Simulation summary

Within r2SCAN meta-GGA, an O atom (bonded to 3 Ga; 2.99 Å from the defect) at an O vacancy holding one H (charge -1; as H on metal; the missing O was bonded to 2 In, 1 Ga and 1 Zn; nearest metals In at 1.6 Å, In at 2.0 Å, Zn at 2.2 Å, Ga at 3.3 Å and Ga at 3.4 Å) in amorphous InGaZnO4 (a-InGaZnO4) (remark: not checked against measurements; a learned potential made the glass; metals trap two of the electrons, and in HSE06 such forms are almost never as stable as charge +1; without the cell's charged background, about 0.2 eV higher per unit of positive charge; with the core hole its sign may differ) is found to have an O 1s XPS binding energy shift (initial-state approximation) referenced to the mean of all O sites in the defect-free film of 0.25 eV and an initial-state O 1s core-level binding energy shift relative to the same atom in the defect-free structure of 0.20 eV.